DFT results

RhIr4 in I4/m, (110) surface
functional: r2SCAN meta-GGA
work function φ: 4.85 eV

primitive tetragonal LuRh4B4, (0 0 1) face
functional: r2SCAN meta-GGA
ΔE_ads of undissociated CH4 at the r²SCAN level: -0.40 eV

Gd5N in C2/m
functional: r²SCAN+rVV10
formation energy from the elements: -0.57 eV/atom

CaGe(BO3)2 in R-3
functional: HSE06 hybrid DFT
formation energy from the elements: -2.48 eV/atom

UCo2Ge2 in I4/mmm
functional: r2SCAN meta-GGA
G-modulus: 70 GPa
Young's modulus E: 180 GPa

YInS2 in R-3m
functional: r²SCAN+rVV10
formation energy from the elements: -1.63 eV/atom

Ti3TaC in C2/m, (010) surface
functional: BEEF-vdW, on RPBE's structures
Cl adsorption energy (BEEF-vdW): -2.63 eV

Bi2InO4F in I-4m2
functional: r2SCAN meta-GGA
magnetic moment: 0.00 μB per atom

Mg4RhAg3 in P4/mmm
functional: r2SCAN meta-GGA
γ (most stable face and termination): 0.64 J/m^2
Φ (lowest-energy face, lowest-energy termination): 3.03 eV

ordered MoTe1.5Se0.5 in P-6m2, neutral vacant Mo site (Va_Mo), Mo-rich limit
functional: r²SCAN+rVV10
E_f: 3.85 eV

ZrPtSi in Pnma
functional: r2SCAN meta-GGA
density: 10.64 g/cc
energy relative to the most stable decomposition products: -119 meV/atom
E_coh per atom: 6.58 eV/atom
Fermi-level density of states: 0.09 per eV per atom

Hf2Ir3Si4 in Cmce
functional: r2SCAN meta-GGA
elongation of the Wulff shape: 1.03
flatness of the equilibrium crystal habit: 1.04
relative area of the most exposed facet family in the Wulff construction: 33 %
⟨γ⟩_Wulff: 1.892 J/m^2
energy of formation for a particle 5 nanometres in size: -0.691 eV/atom
degree of sphericity of the equilibrium crystal habit: 0.95

LaCo4B in P6/mmm
functional: r2SCAN meta-GGA
elongation of the Wulff shape: 1.01
flatness of the equilibrium crystal habit: 1
relative area of the most exposed facet family in the Wulff construction: 43 %
⟨γ⟩_Wulff: 1.73 J/m^2
energy of formation for a particle 5 nanometres in size: 0.075 eV/atom
degree of sphericity of the equilibrium crystal habit: 0.97

HfZrAg2Ga2 in P-6m2, (10-13) face
functional: r2SCAN meta-GGA
surface energy per unit area: 1.59 J/m^2

LaAuCd in P-62m, neutral vacant La site (Va_La)
functional: r2SCAN meta-GGA
vacancy-induced change in total magnetic moment: 0.00 Bohr magnetons

La3NiIr2 in Pnma
functional: r2SCAN meta-GGA
average volume per atom: 24.0 Å³/atom

CuMg3Hg12S16 in I-43m, (3 2 1) face
functional: r²SCAN+rVV10
surface energy per unit area: 0.52 J/m^2

Cd(C5H3O2N2)(N3) in P21/c
functional: HSE06 hybrid DFT
calculated bandgap: 3.61 eV

In6MoO12 in R-3
functional: r2SCAN meta-GGA
magnetic moment: 0.00 μB per atom

SrCaGe in Pnma
functional: the study of doping limits (r²SCAN, against HSE06's band edges)
n-type pinning energy below the CBM: -0.63 eV
p-type doping limit above the VBM: -0.44 eV

Na32Mn7HfO32 in P1
functional: r²SCAN+U
remark: the magnetic order is undecided
magnetic moment: 0.29 μB per atom

Ga4SiC4 in P6_3mc
functional: r²SCAN+rVV10
calculated bandgap: 1.03 eV

Sc3Pd4 in R-3
functional: r2SCAN meta-GGA
bulk modulus: 121 GPa

W3Re in Fm-3m, (3 3 1) face
functional: GGA-PBEsol
surface energy per unit area: 3.67 J/m^2

Hf6IrMo11O48 in Cm
functional: HSE06 hybrid DFT
calculated min. direct gap: 1.98 eV

Cu8Hg3RhSi4Te8Se8 in C2
functional: r²SCAN+rVV10
density: 6.37 g/cc
energy relative to the most stable decomposition products: 93 meV/atom
E_coh per atom: 3.38 eV/atom
Fermi-level density of states: 0.13 per eV per atom

Eu2Mo2O7 in Fd-3m
functional: two-component LDA
defect-free positron lifetime τ_bulk: 149.7 ps

Sr2Pd12Si7 in P-6
functional: r2SCAN meta-GGA
average volume per atom: 16.0 Å³/atom

CdI2-type nickel dioxide, N substitutional on O (N_O)
functional: r²SCAN+rVV10, against HSE06's band edges
deepest defect level measured from the nearest band edge: 0.88 eV
depth of the donor charge transition level from the CBM: 1.86 eV
acceptor energy level E_A measured from the top of the valence band: 1.60 eV
classical barrier for nonradiative carrier capture: 3.01 eV
acceptor-related photoluminescence band maximum ħω_max: 1.43 eV

V3AsTe3 in P6_3/m, (21-31) face
functional: r2SCAN meta-GGA
hydrogen adsorption energy calculated with the r²SCAN functional: -0.22 eV
sulfur adsorption energy calculated with the r²SCAN functional: -1.18 eV
difference in adsorption energies (H minus S) at the r²SCAN level: 0.96 eV

Ti2Al3 in P4/m
functional: r2SCAN meta-GGA
formation energy from the elements: -0.46 eV/atom

Sc2SnSe4 in Fd-3m
functional: the study of doping limits (r²SCAN+rVV10, against HSE06's band edges)
p-type doping limit above the VBM: -0.39 eV